{"compound": "Ir3Sc4", "space_group": "R-3m", "method": "HSE12s", "density of states within about 0.2 eV of the Fermi energy [states/eV per atom]": 0.574}
{"compound": "As2SSc3", "space_group": "Immm", "method": "AM05", "density of states within about 0.2 eV of the Fermi energy [states/eV per atom]": 0.303}
{"compound": "ullmannite (NiSSb)", "system": "(001) surface plane, 5.9 Å film", "method": "DFT (r2SCAN)", "density of states within about 0.2 eV of the Fermi energy [states/eV per atom]": 0.613}
{"compound": "TaCu", "space_group": "P4/nmm", "method": "DFT (r2SCAN)", "density of states within about 0.2 eV of the Fermi energy [states/eV per atom]": 0.728, "average Fermi velocity [10⁵ m/s]": 4.666}
{"compound": "PdYbZn", "system": "thin (001)-oriented layer, about 8 Å thick", "method": "DFT (r2SCAN)", "density of states within about 0.2 eV of the Fermi energy [states/eV per atom]": 0.447}
{"compound": "InPd4Pt2 (100) surface", "space_group": "C2/m", "system": "8.6 Å film", "method": "DFT (r2SCAN)", "density of states within about 0.2 eV of the Fermi energy [states/eV per atom]": 1.137}
{"compound": "NSnTi2 (11-20) surface", "space_group": "R3m", "system": "9.2 Å film", "method": "DFT (LDA)", "density of states within about 0.2 eV of the Fermi energy [states/eV per atom]": 0.646}
{"compound": "Fe2MgSc3 (101) surface", "space_group": "P4/mmm", "system": "11.9 Å film", "method": "DFT (r2SCAN)", "density of states within about 0.2 eV of the Fermi energy [states/eV per atom]": 0.794, "spin polarization around the Fermi energy [%]": -7.04, "maximum spin magnetic moment on a single atom [μB]": 2.889}
{"compound": "B2Fe (10-10) surface", "space_group": "P6_3/mmc", "system": "7.2 Å film", "method": "DFT (r2SCAN)", "density of states within about 0.2 eV of the Fermi energy [states/eV per atom]": 0.293, "spin polarization around the Fermi energy [%]": 23.56, "maximum spin magnetic moment on a single atom [μB]": 2.017}
{"compound": "As2HfNi (100) surface", "space_group": "P4/nmm", "system": "3.8 Å film", "method": "r2SCAN+rVV10", "density of states within about 0.2 eV of the Fermi energy [states/eV per atom]": 0.646}
{"compound": "AlCoIr2", "system": "thin (11-20)-oriented layer, about 8 Å thick, with Ag for the outermost Al", "method": "DFT (r2SCAN)", "density of states within about 0.2 eV of the Fermi energy [states/eV per atom]": 0.797, "spin polarization around the Fermi energy [%]": -6.64, "maximum spin magnetic moment on a single atom [μB]": 2.049}
{"compound": "Fe2PrSi2", "space_group": "I4/mmm", "method": "MS0", "density of states within about 0.2 eV of the Fermi energy [states/eV per atom]": 0.692, "spin polarization around the Fermi energy [%]": -5.48, "maximum spin magnetic moment on a single atom [μB]": 1.998}
{"compound": "MoCu", "space_group": "P4/mmm", "system": "(110) surface, 9.0 Å film", "method": "DFT (PBEsol)", "density of states within about 0.2 eV of the Fermi energy [states/eV per atom]": 1.174}
{"compound": "SrPd2Sb2", "system": "(100) film, about 14 Å thick, with Ni for the outermost Pd", "method": "HISS", "density of states within about 0.2 eV of the Fermi energy [states/eV per atom]": 0.367}
{"compound": "AlCu2IrSc4 (10-10) surface", "space_group": "R-3m", "system": "6.6 Å film", "method": "hybrid DFT (HSE06)", "density of states within about 0.2 eV of the Fermi energy [states/eV per atom]": 0.500}
{"compound": "MoSnTi", "space_group": "I4/mmm", "method": "SCAN+rVV10", "density of states within about 0.2 eV of the Fermi energy [states/eV per atom]": 0.774}